Computed values

Compound & Symmetry & System & Functional & Theoretical energy gap [eV] \\
\hline
BiAlO3 & R3m & -3% biaxial strain in the (0001) plane & HSE06@PBE & 4.0 \\